{"formula": "molybdenum cluster (n = 6) on a bare monoclinic-phase ZrO2(-111) substrate", "case": "most stable cluster geometry obtained, surface reaction not included", "xc": "r2SCAN+rVV10", "remark": "this method missed its lab check", "energy per atom above the bulk-metal reference [eV]": 2.28, "cohesive energy per atom of the adsorbed cluster, including its bonding to the surface, vs. free atoms (positive = bound) [eV]": 3.71, "binding energy relative to separate adsorbed clusters of 4 and 2 atoms (positive if bound) [eV]": 3.08, "binding energy relative to separate adsorbed clusters of 3 and 3 atoms (positive if bound) [eV]": 3.58}